Calculated properties

When Hf3ZrCo4Ni4Zn4 (space group P-43m) is calculated with DFT-PBEsol, the density of states N(E) averaged over approximately EF ± 0.4 eV is 0.707 states/eV per atom, the highest zone-center phonon frequency of the computed cell is 239.1 cm-1 and the ΔH_mix relative to ZrCoNiZn (F-43m) and HfCoNiZn (F-43m) is 0.264 meV atom⁻¹.
We ran BEEF-vdW on a neutral Zn vacancy in Y2ZnAl (space group Amm2) (24-atom cell) and found that its density of states N(E) averaged over approximately EF ± 0.4 eV is 1.101 states/eV per atom.
We ran DFT-HSE06 on Sc3Ni7P4 (space group C2/m) and found that its density of states N(E) averaged over approximately EF ± 0.4 eV is 0.414 states/eV per atom.
When a Zn_{Ni} center in ScNi4Au (space group F-43m) (25% Zn) is calculated with DFT-PBEsol, the density of states N(E) averaged over approximately EF ± 0.4 eV is 0.612 states/eV per atom.
We ran vdW-DF3-opt1 on Ti substituting for V (next to 6 Al and 6 V) in V5Al4 (space group I4/mmm) (1 in 15) and found that its density of states N(E) averaged over approximately EF ± 0.4 eV is 0.736 states/eV per atom.
We ran HSE06+D3(BJ) on a neutral Mo_{Nb} center (site 2 of 2) in TaNb2MoS8 (space group Pmm2) (24-atom cell) and found that its density of states N(E) averaged over approximately EF ± 0.4 eV is 0.372 states/eV per atom.
When a neutral C_{N} center in Ti4NbC3N2 (space group R-3m) (40-atom cell) is calculated with DFT-r2SCAN, the density of states N(E) averaged over approximately EF ± 0.4 eV is 0.287 states/eV per atom.
We ran HISS on a Ru_{Hf} center (12-fold site) in Hf5Te4 (space group I4/m) (1 in 15) and found that its density of states N(E) averaged over approximately EF ± 0.4 eV is 0.428 states/eV per atom.
We ran DFT-PBEsol on a Si_{Ga} center in PtAuGa2 (space group P-3m1) (5.56% Si) and found that its density of states N(E) averaged over approximately EF ± 0.4 eV is 0.357 states/eV per atom.
When Zr2Sc16As6P9S3 (space group P-1) (middle pair) is calculated with DFT-HSE06, the density of states N(E) averaged over approximately EF ± 0.4 eV is 0.201 states/eV per atom.
When an As_{P} center in W3P (space group C2) (1 in 8) is calculated with r2SCAN+SOC, the density of states N(E) averaged over approximately EF ± 0.4 eV is 0.580 states/eV per atom.
We ran AM05 on Yb4Rh7Sb6 (space group Im-3m) and found that its density of states N(E) averaged over approximately EF ± 0.4 eV is 0.409 states/eV per atom.